* amorphous La47Ta33Hf14Al6 oxide: r²SCAN with HSE06's shift (remark: a learned potential made the glass) theoretical Tauc gap 5.22 eV, n(633 nm) 2.048
* amorphous Ti37Nb33Ga30 oxide: r²SCAN (remark: a learned potential made the glass) εs 21.9
* non-crystalline Fe–Si–B (68 at.% Fe, 20 at.% Si and 12 at.% B): r²SCAN (remark: a learned potential made the glass) volumetric mass density 6.753 g/cm3, average coordination number Z 12.1, mean bond length ⟨d⟩ 2.499 angstrom, formation energy E_f -0.0605 eV per atom
* aluminum strontium silicon oxide glass (Sr/(Al+Sr+Si) = 0.31, Si/(Al+Sr+Si) = 0.14): HSE06 (remark: a learned potential made the glass) theoretical energy gap including band tails 4.89 eV
* Ge–Sb–Te–Se glass (16 at.% Ge, 18 at.% Sb, 11 at.% Te and 55 at.% Se): r²SCAN (remark: a learned potential made the glass) εs 14.6
* amorphous Zr54Al21Nb16Si9 oxide: r²SCAN with HSE06's shift (remark: a learned potential made the glass) theoretical Tauc gap 4.54 eV, n(633 nm) 2.066
* zinc aluminum indium oxide glass (Al/(Zn+Al+In) = 0.15, In/(Zn+Al+In) = 0.05): r²SCAN (remark: a learned potential made the glass) εs 11.2
* SiBON glass (24.1 at.% Si, 14.8 at.% B, 42.8 at.% O and 18.3 at.% N): r²SCAN with HSE06's shift (remark: a learned potential made the glass) theoretical Tauc gap 5.69 eV, n(633 nm) 1.616
* SiBON glass (28.4 at.% Si, 12.2 at.% B, 28.6 at.% O and 30.9 at.% N): r²SCAN+rVV10 (remark: a learned potential made the glass) volumetric mass density 2.472 g/cm3, Young's modulus (Y) 125 GPa, mean cation coordination number 3.64, mean bond length ⟨d⟩ 1.629 angstrom, formation energy E_f -1.79 eV per atom
* titanium zinc tantalum oxide glass (Zn/(Ti+Zn+Ta) = 0.26, Ta/(Ti+Zn+Ta) = 0.24): r²SCAN+rVV10 (remark: a learned potential made the glass) volumetric mass density 5.401 g/cm3, Young's modulus (Y) 103 GPa, mean cation coordination number 5.27, mean bond length ⟨d⟩ 1.952 angstrom, formation energy E_f -2.89 eV per atom
* silicon phosphorus oxide glass (P/(Si+P) = 0.3): r²SCAN (remark: a learned potential made the glass) εs 4.37
* SiCN glass (atomic ratio Si:C:N = 89:6:5, density 2.272 g/cm³): r²SCAN with HSE06's shift (remark: a learned potential made the glass; this method failed a lab check: refractive index) n(633 nm) 4.206
* amorphous Ge30S70: r²SCAN+rVV10 (remark: a learned potential made the glass) volumetric mass density 2.528 g/cm3, Young's modulus (Y) 13.1 GPa, average coordination number Z 2.60, mean bond length ⟨d⟩ 2.222 angstrom, formation energy E_f -0.255 eV per atom
* SiCaON glass (30.1 at.% Si, 7.1 at.% Ca, 54 at.% O and 8.8 at.% N): r²SCAN (remark: a learned potential made the glass) εs 6.08
* Ti-Si-O glass (cation ratio Ti:Si = 80:20): r²SCAN+rVV10 (remark: a learned potential made the glass) volumetric mass density 3.565 g/cm3, Young's modulus (Y) 104 GPa, mean cation coordination number 5.23, mean bond length ⟨d⟩ 1.884 angstrom, formation energy E_f -3.20 eV per atom
* amorphous In39Ga29Zn19Sn13 oxide: r²SCAN (remark: a learned potential made the glass) εs 16.3
* Ge–Te–S glass (44 at.% Ge, 17 at.% Te and 39 at.% S): r²SCAN with HSE06's shift (remark: a learned potential made the glass) n(1550 nm) 3.247
* Ge–Sb–Te glass (27 at.% Ge, 25 at.% Sb and 48 at.% Te): a learned potential volumetric mass density 5.772 g/cm3, number of atoms per unit volume 31.23 atoms/nm³, MCN 3.197
* amorphous Ge31Te38S31: r²SCAN+rVV10 (remark: a learned potential made the glass) volumetric mass density 4.320 g/cm3, Young's modulus (Y) 19.8 GPa, average coordination number Z 2.65, mean bond length ⟨d⟩ 2.460 angstrom, formation energy E_f -0.102 eV per atom
* aluminum boron silicon strontium oxide glass (B/(Al+B+Si+Sr) = 0.25, Si/(Al+B+Si+Sr) = 0.16, Sr/(Al+B+Si+Sr) = 0.05): r²SCAN with HSE06's shift (remark: a learned potential made the glass) theoretical Tauc gap 6.41 eV, n(633 nm) 1.593
* amorphous As21Ge21Se30Te28: r²SCAN+rVV10 (remark: a learned potential made the glass) volumetric mass density 4.811 g/cm3, Young's modulus (Y) 19.0 GPa, average coordination number Z 2.63, mean bond length ⟨d⟩ 2.509 angstrom, formation energy E_f -0.0376 eV per atom
* hafnium aluminum yttrium oxide glass (Al/(Hf+Al+Y) = 0.21, Y/(Hf+Al+Y) = 0.1): r²SCAN (remark: a learned potential made the glass) εs 16.2
* AlBaSiON glass (18.2 at.% Al, 13.6 at.% Ba, 10.6 at.% Si, 48.4 at.% O and 9.2 at.% N): r²SCAN with HSE06's shift (remark: a learned potential made the glass) theoretical Tauc gap 4.45 eV, n(633 nm) 1.747
* SiAlBON glass (23.1 at.% Si, 7.9 at.% Al, 5 at.% B, 60.8 at.% O and 3.2 at.% N): r²SCAN with HSE06's shift (remark: a learned potential made the glass) theoretical Tauc gap 6.98 eV, n(633 nm) 1.508
* SiAlON glass (24.1 at.% Si, 17.5 at.% Al, 26.3 at.% O and 32.1 at.% N): r²SCAN with HSE06's shift (remark: a learned potential made the glass) theoretical Tauc gap 5.03 eV, n(633 nm) 1.847
* amorphous Ti50Zr36Si14 oxide: r²SCAN with HSE06's shift (remark: a learned potential made the glass) theoretical Tauc gap 4.28 eV, n(633 nm) 2.188
* ZrHfON glass (18.4 at.% Zr, 16.3 at.% Hf, 56.8 at.% O and 8.5 at.% N): r²SCAN+rVV10 (remark: a learned potential made the glass) volumetric mass density 7.592 g/cm3, Young's modulus (Y) 160 GPa, mean cation coordination number 6.44, mean bond length ⟨d⟩ 2.135 angstrom, formation energy E_f -3.41 eV per atom
* silicon calcium phosphorus oxide glass (Ca/(Si+Ca+P) = 0.18, P/(Si+Ca+P) = 0.09): r²SCAN with HSE06's shift (remark: a learned potential made the glass) theoretical Tauc gap 7.15 eV, n(633 nm) 1.521
* amorphous Ta85Ge15 oxide: r²SCAN with HSE06's shift (remark: a learned potential made the glass) theoretical Tauc gap 4.73 eV, n(633 nm) 2.036
* non-crystalline Co–Al–Zr (70 at.% Co, 18 at.% Al and 12 at.% Zr): r²SCAN (remark: a learned potential made the glass) volumetric mass density 7.399 g/cm3, average coordination number Z 12.4, mean bond length ⟨d⟩ 2.622 angstrom, formation energy E_f -0.103 eV per atom
* amorphous Zr71Si29 oxide: r²SCAN+rVV10 (remark: a learned potential made the glass) volumetric mass density 4.480 g/cm3, Young's modulus (Y) 99.5 GPa, mean cation coordination number 5.64, mean bond length ⟨d⟩ 2.028 angstrom, formation energy E_f -3.42 eV per atom
* SiN glass (atomic ratio Si:N = 63:37, density 2.482 g/cm³): r²SCAN (remark: a learned potential made the glass) εs 11.7